DFT results

We ran N12 on a Fe atom occupying a Ti lattice site (FeTi) in 1T-titanium diselenide (1 in 9) (remark: doubtful: it includes the strain energy of another functional's geometry) and found that its substitution energy is 2.7 eV.
When Cu substituting for Ir in IrO2 (space group P42/mnm) (1 in 16) is calculated with r2SCAN+D3(BJ)-ATM, the substitution energy is 1.0 eV.
When a Cl atom occupying a Te lattice site (ClTe) (next to 2 Sb and 1 Sc) in SbScSe2Te (space group #1) (1 in 6) is calculated with HSE06+D3(BJ), the substitution energy is 0.1 eV.
We ran SOGGA on F substituting for O in La6Sn2NO (space group Fm-3m) (1 in 4) (remark: doubtful: it includes the strain energy of another functional's geometry) and found that its substitution energy is 0.9 eV.
When an O atom occupying a B lattice site (OB) (site 1 of 3) in yttrium tetraboride (space group #127) (1 in 32) is calculated with r2SCAN+rVV10, the substitution energy is 1.0 eV.
We ran DFT-r2SCAN on an Ag atom occupying an Au lattice site (AgAu) in AuGa7La2 (space group #115) (1 in 4) and found that its substitution energy is 0.7 eV.
When Cl substituting for S in BaLa2S4 (space group I-42d) (1 in 16) is calculated with SevenNet-0+D3(BJ) (machine-learned potential), the substitution energy is -0.3 eV.
When an Ag atom occupying an Ir lattice site (AgIr) in Ca3Ir4Si4 (space group #121) (1 in 12) is calculated with MACE-MPA-0 (machine-learned potential), the substitution energy is 2.0 eV.
When a substitutional S atom (SC) in 3R graphite (carbon) (1 in 64) is calculated with DFT-HSE06 (remark: doubtful: it includes the strain energy of another functional's geometry), the substitution energy is 3.9 eV.
When Hg substituting for Na in NaTlO2 (space group I41/amd) (1 in 8) is calculated with PET-MAD-S 1.6 (machine-learned potential), the substitution energy is 2.7 eV.
We ran DFT-r2SCAN on a Zr atom occupying a Ti lattice site (ZrTi) (6-fold site) in titanium dioxide-B (1 in 12) and found that its substitution energy is -0.8 eV.
We ran DFT-PBEsol on Y substituting for Ca (site 2 of 2) in CaPd3Si2 (space group Imm2) (1 in 6) and found that its substitution energy is -0.1 eV.
We ran DFT-r2SCAN on Ag substituting for Au in A15 Ta3Au (space group Pm-3n) (1 in 8) and found that its substitution energy is 1.3 eV.
We ran DFT-r2SCAN on a Bi atom occupying a Sn lattice site (BiSn) (site 2 of 3) in Ge3Se5Sn3Te (space group #156) (1 in 9) and found that its substitution energy is 0.9 eV.
When a Pb atom occupying a Pd lattice site (PbPd) in CuFePdPt (space group #119) (1 in 8) is calculated with MS-PBEl (remark: doubtful: it includes the strain energy of another functional's geometry), the substitution energy is 1.7 eV.
We ran r2SCAN+SOC on a La atom occupying a Sc lattice site (LaSc) (12-fold site) in AsSc3Te (space group #11) (1 in 18) (remark: doubtful: it includes the strain energy of another functional's geometry) and found that its substitution energy is -0.3 eV.